## reaction 2 Ni(PF3)4(g) + 9/4 [AlH(CH3)2]2(g) → Ni2Al3(s) + 3/2 Al(CH3)3(g) + 8 PF3(g) + 9/2 CH4(g)
rev-vdW-DF2 results
remark: this method missed its lab check, putting depositions too far uphill
ΔE_elec of reaction: -0.87 eV
reaction free energy at 200 °C with each gas at 1 bar: -7.72 eV
reaction free energy at 300 °C with each gas at 1 bar: -9.08 eV
reaction free energy at 400 °C with each gas at 1 bar: -10.40 eV

## 4H-SiC, complex of S on the C site and vanadium on the Si site, 4H polytype, charge 0, spin 3/2, on the quasi-cubic site of C and the quasi-cubic site of Si, about Cs symmetry, nucleus: Si with 4 C at 1.83 to 1.93 Å, 2.71 Å from the atom with the most spin, mean of 2 alike
r2SCAN on HSE06 geometries results
net unpaired spin inside the atomic Voronoi polyhedron: 0.028 electrons

## bare (111)-oriented Ir, band of the Ir-C stretch of CH3 bonded to Ir (one mode per cell) at the reacting site after the step Pt(MeCp)Me3 → Pt(MeCp)Me2* + Me*, slab model with a cell area of 1.0 nm²
PBEsol results
remark: such values missed their lab check in r2SCAN+rVV10; other bonds also changed, which the equation doesn't show; the product may have lower forms
vibrational frequency in the harmonic approximation: 512 1/cm

## Si in Fd-3m, ordered alloy with As on 1 of 8 Si sites, neutral Si7As cell of symmetry P-43m
r2SCAN results
remark: good to about 1 Å³
volume change per As atom relative to the pure host: 1.4 Å³

## alpha-AlF3 (01-12), 5-fold coordinated site, ligand transfer F* + SiCl4 → Cl* + SiFCl3, which hands Cl to a top Al atom (originally bonded to 5 F; already with 1 Cl in place of as many F), in-plane supercell area: 1.92 nm2
RPBE//r2SCAN+rVV10 results
remark: not checked against measurements
energy of the most strongly bound state found relative to the separated reactants: -0.01 eV

## single free-standing layer of hexagonal BN, one impact of a neutral 5 eV F atom, 0° (normal) incidence, 0.71 Å from B and 0.73 Å from N, both at zero depth, 0 K, depth below the topmost host atom, negative for positions above it
r2SCAN molecular dynamics results
remark: one trajectory, not a mean
distance between the projectile and the closest atom at time 1.2 fs: 3.04 Å
distance between the projectile and the closest atom at time 9.6 fs: 2.42 Å
distance between the projectile and the closest atom at time 17.8 fs: 1.80 Å
distance between the projectile and the closest atom at time 27.7 fs: 1.23 Å
distance between the projectile and the closest atom at time 33.8 fs: 1.36 Å
distance between the projectile and the closest atom at time 74.4 fs: 1.50 Å

## monoclinic ZrO2, C_{O}–Ge_{Zr} center, charge -1, spin 1/2, on the O site with 4 Zr at a mean 2.21 Å, about C1 symmetry, nucleus: O with 3 Zr at 2.05 to 2.17 Å, 3.09 Å from the atom with the most spin
DD-PBE0 on HSE06 geometries results
remark: this charge is never the stable one
¹⁷O A_iso: -6.34 MHz
anisotropic ¹⁷O hyperfine coupling constant b (A∥ = a + 2b): -3.34 MHz
e²qQ/h for ¹⁷O: -0.71 MHz
net unpaired spin inside the atomic Voronoi polyhedron: 0.025 electrons

## reaction SiN(C(CH3)(NCH(CH3)2))(CH(CH3)2)* → iPr-amd* + Si* on Co/Si-terminated CoSi2(110), iPr-amd: N,N'-diisopropylacetamidinate
r2SCAN+rVV10//rev-vdW-DF2 results
remark: the same calculation in rev-vdW-DF2 missed its lab check
activation energy from the adsorbed reactant: 1.10 eV

## m-phase Hf0.5Zr0.5O2 (P21/c) containing aluminum at 3.12% and phosphorus at 3.12% of all cations, fully relaxed, single Hf15Zr15AlPO64 SQS
r2SCAN results
remark: not checked against measurements
min(apc, bpc, cpc): 5.126 Å
bpc (apc ≤ bpc ≤ cpc): 5.156 Å
longest pseudocubic lattice parameter: 5.359 Å

## cristobalite-like GeSe2 in No. 122, C_{Se} center, each chemical potential set to the energy per atom of the pure element
HSE06 results
remark: not checked against measurements
formation energy in the +2 charge state with the Fermi level at the valence band maximum: 3.69 eV
formation energy in the +1 charge state with the Fermi level at the valence band maximum: 3.77 eV

## wurtzite AlN in P63mc, N on Al's site, charge +1, Cs symmetry, atom: the defect's N, with 3 N as neighbours
r2SCAN results
highest single-atom vibrational wavenumber with all other atoms frozen: 664 1/cm
Einstein wavenumber along the intermediate principal axis (all other atoms fixed): 651 1/cm
lowest vibrational wavenumber from the single-atom partial Hessian (all other atoms frozen): 464 1/cm

## a single Ni adatom on TiN(111), with a full layer of O in the places of the next N
r2SCAN+rVV10 results
remark: an idealized termination
minimum adatom–O distance in the ground-state adsorption geometry: 1.92 Å
perpendicular height over the clean surface's highest atom, in the most favorable site: 0.77 Å
net Bader charge at the lowest-energy adsorption site: 0.62 e
abs(μ_spin) on the adatom (Hirshfeld, lowest site): 0.00 μ_B

## zinc-blende InSb in F-43m, Au on In's site
r2SCAN+rVV10 with HSE06 band edges results
remark: an unsure finite-size correction; spin-orbit coupling matters here, and is left out; less sure for a partly filled d or f shell; may be too deep; a charge may not be stable; only probably shallow; this method missed its lab check
E(−1/0) - E_VBM: 0.16 eV
E_CBM - E(−1/0): 0.20 eV
experiment: InSb (F-43m): defect level above the valence band 0.066 eV (for Au, acceptor, higher of two levels, photoconductivity spectral response)

## zircon-type ZrSiO4, Mo_{Si} center
r2SCAN results
remark: the spin is unsure
m_loc(Mo), q = +1, PAW-sphere projection: 0.73 μ_B
m_loc(Mo), q = 0, PAW-sphere projection: 1.49 μ_B
m_loc(Mo), q = -1, PAW-sphere projection: 2.25 μ_B
m_loc(Mo), q = -3, PAW-sphere projection: 1.03 μ_B

## zinc-blende GaP in F-43m, vacancy of P next to interstitial H, charge -1, spin 1/2, about Cs symmetry, nucleus: Ga with 4 P at 2.36 to 2.37 Å, 3.96 Å from the atom with the most spin, mean of 2 alike
r2SCAN on HSE06 geometries results
net unpaired spin inside the atomic Voronoi polyhedron: 0.019 electrons

## bare tetragonal SrTiO3(001), SrO-ended, ordered monolayer of the phosphonic acid C12H27O3P (R-PO(OH)2 → RPO3H* + H*, R = dodecyl, H* on a surface anion)
rev-vdW-DF2 results
remark: not checked against measurements; a small difference, which magnifies errors; at one density or more, protons moved, so the layer isn't quite the equation's product; at one density or more, includes a rearrangement of the surface
incremental reaction energy per added molecule (2.20 → 3.30 nm⁻², negative if exothermic): -3.7 eV
incremental reaction energy per added molecule (3.30 → 4.95 nm⁻², negative if exothermic): -2.9 eV

## A-type La2O3, C_{O} center, total magnetization (μB): 1 for q = +5, 0 for q = +4, metastable minimum for q = +4
HISS results
remark: one charge is never the lowest (negative U); an unsure charge correction; this method missed its lab check
E(+4/+5) - E_VBM: 3.02 eV
E_CBM - E(+4/+5): 2.87 eV

## ZnInGaO4 in No. 160, Ir_{Zn} center, ordered approximant, +3 charged defect, excl. free-carrier scattering, directional avg.
PBEsol (partly with r2SCAN force constants) + T-matrix and Boltzmann transport results
remark: the same calculation in r2SCAN missed its lab check on dopants that give free carriers; the defect's scattering is probably a little low; the real, disordered material conducts heat much less well
lattice thermal conductivity κL (300 K, 1e17 defects/cm³): 22.7 W m-1 K-1
κL at 300 K with 1 × 10¹⁸ defects/cm³: 22.6 W m-1 K-1
κph (T = 300 K, n_def = 1 × 10¹⁹ cm⁻³): 21.1 W m-1 K-1
phonon thermal conductivity at 300 K and a defect density of 1 × 10²⁰ cm⁻³: 15.4 W m-1 K-1
phonon thermal conductivity at 300 K and a defect density of 1 × 10²¹ cm⁻³: 7.91 W m-1 K-1

## amorphous Ga2O3, O atom (bonded to 3 Ga; 2.74 Å from the defect) at an O vacancy holding one H (charge +1; as H on metal; the missing O was bonded to 3 Ga; nearest metals Ga at 1.9 Å, Ga at 1.9 Å, Ga at 2.2 Å, Ga at 3.2 Å and Ga at 3.4 Å)
r2SCAN results
remark: not checked against measurements; a learned potential made the glass; without the cell's charged background, about 0.2 eV higher per unit of positive charge; with the core hole its sign may differ
O 1s binding energy shift in the initial-state approximation, relative to the O mean in the pristine film: -0.30 eV
ΔEB(O 1s, initial state) with respect to the same site in the defect-free cell: 0.15 eV

## baddeleyite-type HfO2, Nb_{Hf}–Y_{Hf} center, charge -1, spin 1/2, about C1 symmetry, nucleus: Hf with 7 O at 2.01 to 2.28 Å, 3.4 Å from the atom with the most spin
r2SCAN on HSE06 geometries results
net unpaired spin inside the atomic Voronoi polyhedron: 0.008 electrons

## formation of [Mn(HNO3)(OH)(H2O)4]²⁺ from [Mn(H2O)6]³⁺ and NO3⁻ in aqueous solution with release of H2O, ligand, in any protonation state: nitrate
r2SCAN-D4/SMD//B3LYP-D4 with no outer waters results
remark: the same calculation in ωB97M-V/SMD missed its lab check; the method's mean absolute error on like measurements is 10.1 log units
log K for binding at 25 °C: 6.9

## Si on Hf's site near the interface of monoclinic HfO2(001) on amorphous SiO2, 5.8 Å into the monoclinic HfO2 from interface 1, at a site bonded to 7 O
HISS results
remark: one site in one model; includes a wider rearrangement of the stack; involves a charge at which the stack's own anions bond to each other; its depth differs with its charge; the same calculation in HSE06 missed its lab check
effective correlation energy U for defect charge q = +1: -0.55 eV

## aqueous [Ru(C2H7NO)2(H2O)2]²⁺ ion, octahedral, singlet, ligand bound by 2 alcohol OH and 2 amine N, protonated at coordinated alcohol O ×2; ligand, in any protonation state: ethanolamine
B3LYP-D4/C-PCM with no outer waters results
shortest Ru–amine N bond distance: 2.090 Å
longest Ru–N(amine) distance of the ligand: 2.095 Å
shortest bond length from Ru to the ligand's alcohol OH: 2.135 Å
longest bond length from Ru to the ligand's alcohol OH: 2.180 Å
shortest Ru–O(aqua) bond length: 2.147 Å
longest Ru–OH2 bond length: 2.199 Å

## bare β-Si3N4(0001), band of the rock of CH3 bonded to N (mixed with the antisymmetric deformation of CH3 bonded to N; the highest in wavenumber of 3 such; one mode per cell) at the reacting site after the step SiMe3(NMe2) → SiMe3* + NMe2*, 1.5 nm² cell
r2SCAN+rVV10 results
remark: such values missed their lab check in r2SCAN+rVV10; the product may have lower forms
vibrational frequency in the harmonic approximation: 1313 1/cm
ω_harm (D in place of H): 1242 1/cm